Computed values

At the PBEsol level, ScZrN [P3m1] shows a ρ$_{0λ}$ averaged over transport directions of 20.73 10⁻¹⁶ Ω m², a product of resistivity and electron mean free path in the ab plane of 18.66 10⁻¹⁶ Ω m², a c-axis resistivity–mean free path product of 26.63 10⁻¹⁶ Ω m² and a Poisson's ratio ν$_{H}$ in the Hill approximation of 0.353.

At the PBEsol level, Zr$_{2}$TiNi [P4/mmm] shows a ρ$_{0λ}$ averaged over transport directions of 10.93 10⁻¹⁶ Ω m², a product of resistivity and electron mean free path in the ab plane of 10.40 10⁻¹⁶ Ω m², a c-axis resistivity–mean free path product of 12.16 10⁻¹⁶ Ω m², a Poisson's ratio ν$_{H}$ in the Hill approximation of 0.346, a speed of sound (longitudinal, polycrystalline) of 5.170 km/s and an aggregate shear-wave velocity V$_{S}$ of 2.509 km/s.

According to PBEsol, CaAgZn$_{2}$ [R$\bar{3}$m] has a ρ$_{0λ}$ averaged over transport directions of 11.15 10⁻¹⁶ Ω m², a product of resistivity and electron mean free path in the ab plane of 9.682 10⁻¹⁶ Ω m², a c-axis resistivity–mean free path product of 15.99 10⁻¹⁶ Ω m², a Poisson's ratio ν$_{H}$ in the Hill approximation of 0.305, a speed of sound (longitudinal, polycrystalline) of 3.639 km/s and an aggregate shear-wave velocity V$_{S}$ of 1.928 km/s.

At the PBEsol level, PdRhIn$_{2}$ [P4/mmm] shows a ρ$_{0λ}$ averaged over transport directions of 11.20 10⁻¹⁶ Ω m², a product of resistivity and electron mean free path in the ab plane of 13.04 10⁻¹⁶ Ω m², a c-axis resistivity–mean free path product of 8.743 10⁻¹⁶ Ω m², a Poisson's ratio ν$_{H}$ in the Hill approximation of 0.387, a speed of sound (longitudinal, polycrystalline) of 4.342 km/s and an aggregate shear-wave velocity V$_{S}$ of 1.867 km/s.

At the PBEsol level, NaHfS$_{2}$ [R$\bar{3}$m] shows a ρ$_{0λ}$ averaged over transport directions of 17.72 10⁻¹⁶ Ω m², a product of resistivity and electron mean free path in the ab plane of 12.32 10⁻¹⁶ Ω m², a c-axis resistivity–mean free path product of 143.8 10⁻¹⁶ Ω m², a Poisson's ratio ν$_{H}$ in the Hill approximation of 0.244, a speed of sound (longitudinal, polycrystalline) of 4.565 km/s and an aggregate shear-wave velocity V$_{S}$ of 2.657 km/s.

According to PBEsol, BaPdZnAl [R3m] has a ρ$_{0λ}$ averaged over transport directions of 12.08 10⁻¹⁶ Ω m², a product of resistivity and electron mean free path in the ab plane of 9.469 10⁻¹⁶ Ω m², a c-axis resistivity–mean free path product of 26.88 10⁻¹⁶ Ω m², a Poisson's ratio ν$_{H}$ in the Hill approximation of 0.336, a speed of sound (longitudinal, polycrystalline) of 3.713 km/s and an aggregate shear-wave velocity V$_{S}$ of 1.845 km/s.

At the PBEsol level, NbRhPtCu [I$\bar{4}$m2] shows a ρ$_{0λ}$ averaged over transport directions of 11.18 10⁻¹⁶ Ω m², a product of resistivity and electron mean free path in the ab plane of 13.83 10⁻¹⁶ Ω m², a c-axis resistivity–mean free path product of 8.078 10⁻¹⁶ Ω m², a Poisson's ratio ν$_{H}$ in the Hill approximation of 0.324, a speed of sound (longitudinal, polycrystalline) of 5.390 km/s and an aggregate shear-wave velocity V$_{S}$ of 2.751 km/s.

According to PBEsol, ZrRuCoGa [F$\bar{4}$3m] has a ρ$_{0λ}$ averaged over transport directions of 73.97 10⁻¹⁶ Ω m², a Poisson's ratio ν$_{H}$ in the Hill approximation of 0.306, a speed of sound (longitudinal, polycrystalline) of 5.845 km/s, an aggregate shear-wave velocity V$_{S}$ of 3.092 km/s, a θ$_{D}$^el of 424.4 K and a Fermi velocity averaged over the Fermi surface of 3.444 10⁵ m/s.

According to PBEsol, ScTiN$_{2}$ [R$\bar{3}$m] has a ρ$_{0λ}$ averaged over transport directions of 9.666 10⁻¹⁶ Ω m², a product of resistivity and electron mean free path in the ab plane of 9.841 10⁻¹⁶ Ω m², a c-axis resistivity–mean free path product of 9.333 10⁻¹⁶ Ω m², a Poisson's ratio ν$_{H}$ in the Hill approximation of 0.200, a speed of sound (longitudinal, polycrystalline) of 10.15 km/s and an aggregate shear-wave velocity V$_{S}$ of 6.214 km/s.

At the PBEsol level, Mg$_{2}$HfIn [P4/mmm] shows a ρ$_{0λ}$ averaged over transport directions of 17.18 10⁻¹⁶ Ω m², a product of resistivity and electron mean free path in the ab plane of 17.20 10⁻¹⁶ Ω m², a c-axis resistivity–mean free path product of 17.16 10⁻¹⁶ Ω m², a Poisson's ratio ν$_{H}$ in the Hill approximation of 0.234, a speed of sound (longitudinal, polycrystalline) of 4.435 km/s and an aggregate shear-wave velocity V$_{S}$ of 2.612 km/s.

At the PBEsol level, PdAuAg [I4mm] shows a ρ$_{0λ}$ averaged over transport directions of 9.196 10⁻¹⁶ Ω m², a product of resistivity and electron mean free path in the ab plane of 8.297 10⁻¹⁶ Ω m², a c-axis resistivity–mean free path product of 11.74 10⁻¹⁶ Ω m², a Poisson's ratio ν$_{H}$ in the Hill approximation of 0.379, a speed of sound (longitudinal, polycrystalline) of 3.942 km/s and an aggregate shear-wave velocity V$_{S}$ of 1.738 km/s.

According to PBEsol, RuRh$_{2}$Pt [P4/mmm] has a ρ$_{0λ}$ averaged over transport directions of 4.955 10⁻¹⁶ Ω m², a product of resistivity and electron mean free path in the ab plane of 4.304 10⁻¹⁶ Ω m², a c-axis resistivity–mean free path product of 7.104 10⁻¹⁶ Ω m², a Poisson's ratio ν$_{H}$ in the Hill approximation of 0.266, a speed of sound (longitudinal, polycrystalline) of 5.938 km/s and an aggregate shear-wave velocity V$_{S}$ of 3.352 km/s.